First-principles data

Task: estimate the HSE06 hybrid DFT result for In substituting for Ga (site 3 of 3) in GaAlP2 (space group C2) (1 in 9) (remark: doubtful: it includes the strain energy of another functional's geometry).
Answer: substitution energy 0.52 eV

Task: estimate the TM result for Pb$_{\mathrm{Ga}}$ (site 2 of 3) in Ba$_2$Pt$_3$PdGa$_4$ (space group C222, No. 21) (1 out of 12) (remark: doubtful: it includes the strain energy of another functional's geometry).
Answer: substitution energy 0.83 eV

Task: estimate the vdW-DF-cx result for Bi$_{\mathrm{Pd}}$ (4-fold site) in Co$_3$Pd$_2$CuSe$_8$ (space group R3m, No. 160) (1 out of 4) (remark: doubtful: it includes the strain energy of another functional's geometry).
Answer: substitution energy 1.30 eV

Task: estimate the r2SCAN meta-GGA result for Ga$_{\mathrm{Al}}$ in La$_4$AgZn$_2$Al (space group R$\bar{3}$m, No. 166) (1 out of 4).
Answer: substitution energy -0.50 eV

Q: What does DFT (PBEsol) give for Ru-site Ir (Ir_Ru) in Ba2LaO6Ru (space group P-1) (1 in 4) (remark: not the ground state; doubtful)?
A: The substitution energy is 0.70 eV.

Task: estimate the r2SCAN meta-GGA result for Zn$_{\mathrm{Mn}}$ in Hf$_2$MnFeIr$_2$Al$_2$ (space group P$\bar{4}$m2, No. 115) (1 out of 4).
Answer: substitution energy -0.06 eV

Task: estimate the PET-OMat-S (machine-learned potential) result for Mn$_{\mathrm{Ga}}$ (next to 4 N) in Ga$_3$N$_2$As (space group P6$_3$mc, No. 186) (1 out of 24).
Answer: substitution energy 0.31 eV

Task: estimate the r2SCAN meta-GGA result for Mo$_{\mathrm{Cr}}$ in L12 CrNi$_3$ (1 out of 8).
Answer: substitution energy -0.11 eV

Task: estimate the PET-MAD-S 1.6 (machine-learned potential) result for Zn substituting for W (8-fold site) in W2As3 (space group C2/m) (1 in 12).
Answer: substitution energy 1.42 eV

Q: What does DFT (PBEsol) give for Y$_{\mathrm{Ca}}$ in brownmillerite Ca$_2$Al$_2$O$_5$ (1 out of 8)?
A: The substitution energy is 0.77 eV.

Q: What does HSE06 hybrid DFT give for W$_{\mathrm{Mn}}$ in Mn$_2$AlB$_2$ MAB phase (1 out of 10) (remark: doubtful: it includes the strain energy of another functional's geometry)?
A: The substitution energy is -3.41 eV.

Task: estimate the rVV10 result for Se$_{\mathrm{S}}$ (site 6 of 8) in HfSn$_2$PtS$_8$ (space group P3m1, No. 156) (1 out of 24).
Answer: substitution energy 0.38 eV